1. Rh3Ni2Ca2B4 in #69: r2SCAN σ_abs/V for a small spherical nanoparticle in water at λ = 400–700 nm 20 μm²/μm³, σ_abs/V for a small spherical nanoparticle in water at λ = 700–1350 nm 5.1 μm²/μm³
2. Rh4Cu3CaO12 in #204: r2SCAN Ca 3d partial density of states at the Fermi level per eV per Ca atom 0.010, Cu 3d partial density of states at the Fermi level per eV per Cu atom 0.22, Rh 4d partial density of states at the Fermi level per eV per Rh atom 1.14, O 2p partial density of states at the Fermi level per eV per O atom 0.34
3. InAg3Mg4 in #123: r2SCAN bare Drude plasma energy 7.15 eV, lowest principal unscreened plasma frequency 7.02 eV, lowest plasmon energy 9.85 eV, −ε1/ε2 at 633 nm 1.5, total solar absorptance of an opaque surface 19 %, visible light transmission (VLT) through a 10 nm film 19 %
4. Al3YLa12 in #123: r2SCAN single-crystal elastic constant C11 56.2 GPa, single-crystal elastic constant C12 25.8 GPa, single-crystal elastic constant C13 24.6 GPa, single-crystal elastic constant C33 52.9 GPa, single-crystal elastic constant C44 22.9 GPa, single-crystal elastic constant C66 27.4 GPa